Computed values

We ran LDA on Cs2K2Mg4SbP3 (space group I4mm) and found that its calculated energy band gap is 1.23 eV.
We ran HSE06 on TiHf2Ga (space group P4/mmm) (with the lattice vectors of TiNb2Ga) (remark: doubtful) and found that its mean Fermi speed is 2.792 10⁵ m/s.
When InGa2N2As (space group P3m1) (under 5 GPa pressure) is calculated with r2SCAN, the relative volume change is -3.976 %.
When MoC (molybdenum monocarbide) (space group Cmcm) is calculated with r2SCAN, the minimum optical phonon frequency ω_min at the Γ point (imaginary modes negative) is 133.8 1/cm.